Computed values

SevenNet-l3i5 (machine-learned potential) predicts that Ta5W4Zn [P4/mmm] (remark: without LO-TO splitting) has a top optical phonon of 190 cm⁻¹. DFT (PBEsol) gives Sc6MnGa5 [Immm] (remark: without LO-TO splitting) a top optical phonon of 290 cm⁻¹.